First-principles data

PBE+U gives Gd₂Ni₂Cd (space group P4/mbm) a volume of 21 Å³ per atom. SCAN predicts that BaGeCO (space group P3m1) has a calculated band gap of 0.7 eV. DFT-HSE06 gives CuBiOCl₂ (space group Cmcm) a calculated band gap of 1.6 eV. GFN1-xTB (tight binding) gives Ge₅C₃ (space group P4̄3m) a lowest optical phonon at the zone centre (negative if imaginary) of 112.8 cm⁻¹. DFT-r2SCAN gives BaTiO₂S (space group Pm) (-0.8% uniaxial strain along [010]) a calculated band gap of 2.0 eV. DFT-PBEsol gives CdPtF₆ (space group R3̄m) (remark: doubtful) a hole mass (harmonic mean over directions) of 5.162 m_e. rev-vdW-DF2 predicts that Sn2Pt2SSe7 (space group P3m1) has a volume of 23 Å³ per atom. RPBE gives spinel LiTi2O4 (space group Fd-3m) (-0.75% biaxial strain in the (001) plane) a density of states within about 0.4 eV of the Fermi level of 0.366 states/eV per atom, an energy relative to the unstrained cell of 0.685 meV/atom and a mean in-plane stress, positive in tension of -1.361 GPa. optB88-vdW gives Ni₂PdSn (space group Fm3̄m) an energy of formation of -0.2 eV per atom. DFT-PBEsol predicts that GaAlO₃ (space group R3c) (+1.5% uniaxial strain along [0001]) has a hole mass (harmonic mean over directions) of 1.432 m_e, an energy relative to the unstrained cell of 2.075 meV/atom and a uniaxial stress, positive in tension of 5.142 GPa. DFT-PBE predicts that ScNbCS (space group R3m) (-0.8% uniaxial strain along [0001]) has a density of states within about 0.2 eV of the Fermi level of 0.300 states/eV per atom and a mean Fermi velocity of 3.179 10⁵ m/s. DFT (LDA) predicts that WZrS₄ (space group P6̄m2) (on the lattice of WMoS4) (remark: doubtful) has a density of states within about 0.2 eV of the Fermi level of 0.234 states/eV per atom. DFT-r2SCAN gives AlGa₃O₆ (space group R3̄) an energy of formation of -2.4 eV per atom. DFT-PBE gives In₂GaPAs₂ (space group Imm2) (+1.5% biaxial strain in the (100) plane, other dimensions held) a mean distance to the nearest neighbour of 2.578 Å, a shortest distance from As to its first shell of neighbours of 2.553 Å and a longest distance from As to its first shell of neighbours of 2.676 Å. MEAM (force field) gives Co3Pd (space group Imm2) (-1.2% biaxial strain in the (010) plane) an energy relative to the unstrained cell of 5.379 meV/atom and a mean in-plane stress, positive in tension of -6.031 GPa. PET-OMat-S (machine-learned potential) predicts that MoNb₇N₈ (space group P2/m) has an energy of formation of -0.8 eV per atom. DFT (LDA) predicts that a two-dimensional crystal of ZrMo₂O₈ (+0.5% biaxial strain in its plane) has a mean electron mass of 0.61 electron masses. DFT-PBEsol predicts that Bi₂TaSbO₈ (space group Cm) (-0.75% biaxial strain in the (010) plane) has a longest distance from O to its first shell of neighbours of 2.414 Å and a strain normal to the (010) plane of 0.202 %. DFT-PBE predicts that ZnAl₂GeN₄ (space group Pm) has a mean electron mass of 0.24 electron masses. DFT-PBEsol predicts that Co₂AgPd (space group P2/m) (spins alternating (001) planes) has a density of states within about 0.4 eV of the Fermi level of 1.725 states/eV per atom, a largest spin moment on one atom of 1.606 μB and an energy relative to the ferromagnetic start of 215.7 meV per Co atom. DFT-HSE06 gives HfTi₃O₈ (space group Cmmm) a calculated band gap of 3.4 eV. DFT-PBEsol gives pyrochlore Bi2Sn2O7 (space group Fd-3m) a volume of 14 Å³ per atom. DFT-PBEsol predicts that smithsonite (ZnCO3) (space group R-3c) (+0.5% biaxial strain in the (0001) plane) has a lattice constant a of 4.688 Å, a lattice constant c of 14.80 Å, a density of 4.433 g/cm³, a mean distance to the nearest neighbour of 1.458 Å, a shortest distance from Zn to its first shell of neighbours of 2.111 Å and a longest distance from Zn to its first shell of neighbours of 2.111 Å. Experimentally, unstrained ZnCO3 (hexagonal, R-3c) has a density of 4.4 g/cm³ (293 K). Experimentally, unstrained ZnCO3 (smithsonite, R-3c) has a = 4.66, c = 14.99 Å. DFT-r2SCAN gives AgFeTiO4 (space group Imma) a calculated gap between filled and empty bands at the mesh's k-points, which can be wider than the band gap (0 if under 0.1 eV) of 0.76 eV. DFT-PBE predicts that a two-dimensional crystal of NiO has a lattice constant a of 2.708 Å, a mean distance to the nearest neighbour of 1.915 Å, a height between the outermost atoms of 0.000 Å, a shortest distance from O to its first shell of neighbours of 1.915 Å and a longest distance from O to its first shell of neighbours of 1.915 Å. PBEsol+SOC predicts that Rb₂PdC₂ (space group P3̄m1) (remark: doubtful) has a hole mass (harmonic mean over directions) of 0.632 m_e. DFT-PBE gives NbZr₃N₄ (space group Cmmm) (+4.5% shear strain between [001] and [100]) a density of states within about 0.2 eV of the Fermi level of 0.396 states/eV per atom, an energy relative to the unstrained cell of 16.73 meV/atom and a shear stress of 10.15 GPa. DFT-PBEsol predicts that Te (space group P4/mmm) has a density of states within about 0.4 eV of the Fermi level of 0.577 states/eV per atom. DFT-PBEsol predicts that Ba₂CuSe₃ (space group P6̄) (remark: doubtful: it includes the strain energy of another functional's geometry) has an energy of formation of -1.0 eV per atom. r²SCAN+rVV10 gives WRe₃STe₇ (space group Pm) a mean distance from the Re site to its 8 nearest neighbours of 2.738 Å. PBE+D3(BJ) gives PdS₂ (space group Pbca) (-3% uniaxial strain along [001], other dimensions held) a density of states within about 0.4 eV of the Fermi level of 0.245 states/eV per atom. GFN1-xTB (tight binding) predicts that Al₄PAs₂Sb (space group Pmm2) (on the lattice of Ga4PAs2Sb) (remark: without LO-TO splitting) has a top optical phonon of 353 cm⁻¹.